Computed values

## WC-type niobium(III) nitride (#187)
r²SCAN with spin-orbit coupling results
separation of the Weyl points nearest the Fermi level by r2SCAN: 0.00 Å⁻¹